DFT results

We ran HSE on the complex formed by interstitial N and interstitial H in m-HfO2 (total magnetization (μB): 1 for q = -1, 0 for q = -2, metastable minimum for q = -2) (remark: one charge is never the lowest (negative U); the same atoms are lower as another defect; the host also self-traps holes; from an extrapolated curve; such barriers missed their lab check, and real ones can be far lower) and found that its classical activation energy for hole capture at charge -2, from the CC diagram is 0.41 eV.